First-principles data

- reconstructed clean β-Ga2O3(010) surface after adsorption of 7.3 H/nm², lateral cell area of 1.37 nm²: r2SCAN+rVV10 (remark: a rebuilt layer, which a real surface needn't reach; from a provisional projection) mean ICOHP for H-Ga pairs where the added H binds to 1 Ga -6.18 eV, mean H-Ga bond order (ICOBI) for added H bonded to 1 Ga 0.86